We ran SCAN on Cu₂CoTi (space group Pmmm) (remark: doubtful) and found that its electronic density of states near the Fermi level (within about 0.2 eV) is 0.611 states/eV per atom, its average electron speed at the Fermi level is 3.335 10⁵ m/s, its DOS spin polarization near EF is -32.79 % and its maximum local spin moment is 1.540 μ_B.
We ran PBE0@PBE on 14H-SiC (space group P3m1) (+0.75% biaxial strain in the (10-10) plane) and found that its computed band gap Eg is 3.28 eV. In experiments on unstrained SiC (phase not stated), the band gap is 3.0 eV (indirect).
We ran DFT (r2SCAN) on Hf₂CN (space group P4/mmm) ((100) in-plane biaxial strain of +1%) and found that its electronic density of states near the Fermi level (within about 0.2 eV) is 0.213 states/eV per atom and its average electron speed at the Fermi level is 9.405 10⁵ m/s.
We ran GFN1-xTB (tight binding) on wurtzite AlP (space group P6₃mc) and found that its volume is 21.5 Å³ per atom.
We ran DFT (r2SCAN) on ScInO₃ (space group R3m) and found that its volume is 12.9 Å³ per atom.
We ran DFT (PBE) on Ge₅Sn₃ (space group P3m1) (-2.4% [0001] uniaxial strain) and found that its applied uniaxial stress (σ > 0 for tension) is -2.536 GPa.
We ran PBE+D3(BJ) on Sn3ZnO4 (space group Pmm2) (-1.5% biaxial strain in the (001) plane) and found that its strain energy is 4.133 meV per atom and its average in-plane normal stress (+ tensile, − compressive) is -2.390 GPa.
We ran DFT (r2SCAN) on CdSnSe₂ (space group P4/mmm) (+2.4% strain along the [001] axis, no transverse cell relaxation) (remark: doubtful) and found that its average electron speed at the Fermi level is 6.950 10⁵ m/s.